{"formula": "orthorhombic Hf2TaGe6", "sg": "C222, no. 21", "case": "neutral Hf monovacancy, 36-atom simulation cell", "xc": "PBEsol", "density of states within about 0.4 eV of the Fermi energy [states/eV per atom]": 0.342}
{"formula": "HfTa7C8", "sg": "P2/m", "case": "neutral Hf-on-Ta antisite (site 1 of 5), 32-atom cell", "xc": "HSE06", "density of states within about 0.4 eV of the Fermi energy [states/eV per atom]": 0.249}
{"formula": "monoclinic YAgSnTe3", "sg": "P2_1/m, no. 11", "xc": "r²SCAN", "remark": "doubtful", "CBM effective mass [m0]": 0.33}
{"formula": "trigonal In5AlN4P2", "sg": "P3m1, no. 156", "case": "Zn substituting for In (site 5 of 5), 5% Zn-doped", "xc": "r²SCAN", "density of states within about 0.4 eV of the Fermi energy [states/eV per atom]": 0.087}
{"formula": "stannite Cu2CdGeTe4", "case": "Lu substituting for Cd, 1 of 4 replaced", "xc": "PBEsol", "substitutional energy [eV]": -0.9}
{"formula": "Sc6Zr2Ag", "sg": "P-62m", "xc": "r²SCAN", "volume per atom [Å3/atom]": 23}
{"formula": "tetragonal BaScSn(100) surface", "sg": "P4/nmm, no. 129", "case": "9.9 Å thin film", "xc": "EV93", "work function Φ [eV]": 2.7}
{"formula": "tetragonal MgHfZn", "sg": "P4/nmm, no. 129", "xc": "PBEsol", "minimum optical phonon frequency ω_min at the Γ point (imaginary modes negative) [cm⁻¹]": 88.22}
{"formula": "rhombohedral Cu2CoTi3S8", "sg": "R-3m, no. 166", "case": "As substituting for S (next to 1 Cu and 3 Ti), 1 of 16 replaced", "xc": "r²SCAN", "a [angstrom]": 6.969, "cell parameter along the c axis [angstrom]": 17.33, "average distance from the dopant site to its 4 nearest neighbors [angstrom]": 2.456, "ΔV_atom/V_atom [%]": 0.642}
{"formula": "monoclinic Sr2PtI", "sg": "P2_1/m, no. 11", "case": "neutral Sr monovacancy (7-fold site), 32-atom supercell, referenced to the pure elements", "xc": "LDA", "remark": "doubtful: it includes the strain energy of another functional's geometry", "energy of formation [eV]": 2.7}
{"formula": "orthorhombic Zr3As2", "sg": "Pnma, no. 62", "xc": "LDA", "remark": "doubtful: it includes the strain energy of another functional's geometry", "ΔHf [eV per atom]": -1.2}
{"formula": "cubic CmCd3O4", "sg": "Pm-3m, no. 221", "xc": "HSEsol", "remark": "doubtful", "calculated bandgap energy [eV]": 0.0}
{"formula": "Sn2TiO4", "sg": "P42/mbc", "case": "As substituting for Ti, 1 in 4", "xc": "BLYP", "remark": "doubtful: the k-mesh, or the interpolation on it, may be too coarse", "total magnetization of the cell [μ_B]": 0.496, "maximum site-projected spin moment [μ_B]": 0.245}
{"formula": "tetragonal Rh5Pt2", "sg": "I4/mmm, no. 139", "xc": "HSE06", "density of states within about 0.2 eV of the Fermi energy [states/eV per atom]": 0.947}
{"formula": "rhombohedral ordered W1.5Mo1.5Al", "sg": "R32, no. 155", "xc": "EAM (force field)", "minimum optical phonon frequency ω_min at the Γ point (imaginary modes negative) [cm⁻¹]": 131.0}
{"formula": "Zn3PBrI2", "sg": "Pm", "case": "Ge substituting for P, 1 in 4", "xc": "PET-OMat-S (machine-learned potential)", "substitutional energy [eV]": 1.7}
{"formula": "tetragonal ZrGe5N8", "sg": "I-4, no. 82", "xc": "HSE06", "volume per atom [Å3/atom]": 12}
{"formula": "rhombohedral SnSb2Te4", "sg": "R-3m, no. 166", "case": "Nb substituting for Sb, 1 of 8 replaced", "xc": "rVV10", "substitutional energy [eV]": 0.3}
{"formula": "monoclinic Al2Ga3P2As3", "sg": "Cm, no. 8", "xc": "WC", "remark": "doubtful", "CBM effective mass [m0]": 0.11}
{"formula": "trigonal Ti2TaAlC2", "sg": "P-3m1, no. 164", "case": "N substituting for C (next to 3 Ta and 3 Ti), 1 of 16 replaced", "xc": "r²SCAN", "a [angstrom]": 3.068, "cell parameter along the c axis [angstrom]": 18.77, "average distance from the dopant site to its 6 nearest neighbors [angstrom]": 2.167, "ΔV_atom/V_atom [%]": -0.399}
{"formula": "Ti2Pd5", "sg": "P-1", "case": "Zr substituting for Ti, 1 in 8", "xc": "r²SCAN", "a [angstrom]": 4.716, "lattice parameter b [angstrom]": 6.741, "cell parameter along the c axis [angstrom]": 7.237, "average distance from the dopant site to its 12 nearest neighbors [angstrom]": 2.839, "ΔV_atom/V_atom [%]": 1.407}
{"formula": "trigonal Nb6FeSn2", "sg": "P31m, no. 157", "case": "Ge substituting for Sn, 1 of 6 replaced", "xc": "HSE06", "density of states within about 0.4 eV of the Fermi energy [states/eV per atom]": 0.479}
{"formula": "triclinic Ga2Al2NP3", "sg": "P1, no. 1", "case": "neutral Al monovacancy (next to 2 N), 32-atom simulation cell", "xc": "r²SCAN", "remark": "doubtful: the result may have an error that comes from the set-up or the analysis", "avg. 1NN radial relaxation around the defect (+ outward, − inward) [angstrom]": 0.587}
{"formula": "monoclinic Zr3Ta4C7", "sg": "C2/m, no. 12", "case": "Ti substituting for Zr (site 1 of 2), 1 of 9 replaced", "xc": "r²SCAN", "substitutional energy [eV]": 0.3}